Computed values

[LAK on r2SCAN geometries] amorphous InGaZnO4, In atom (bonded to 6 O; 2.99 Å from the defect) at interstitial H (charge -1; as a hydroxyl; nearest metals Ga at 2.2 Å, Zn at 2.3 Å, Ga at 2.7 Å, Ga at 2.7 Å and In at 3.0 Å) (remark: such values missed their lab check, which had only other elements; a learned potential made the glass; metals trap two of the electrons, and in HSE06 such forms are almost never as stable as charge +1): ¹¹⁵In C_Q = 327 MHz
[transition-state theory on rev-vdW-DF2//r2SCAN+rVV10] amorphous SiO₂ surface bearing 4.1 OH groups per nm², reaction O-H* + InCp → O-In* + CpH (InCp = (cyclopentadienyl)indium), A = 1.45 nm², P = 10 Pa (remark: this method missed its lab check on sticking probabilities; one patch of a glass that a learned potential made; the adsorbed and transition states count from slightly different forms of the surface; the slab has a lower form): activation energy for reaction out of the adsorbed state from the Arrhenius equation at 250 °C = 0.69 eV, log10[k(250 °C)/s⁻¹] for the adsorbed precursor state reacting = 6.3